We ran ωB97X-D3(BJ) on the gas-phase reaction of the precursor Ru(cod)(CO)2 with the co-reactant SiH4, giving RuH(SiH3)(cod)(CO)2 by oxidative addition (cod: 1,5-cyclooctadiene) and found that its zero-point contribution to the reaction enthalpy is 13.8 kJ/mol.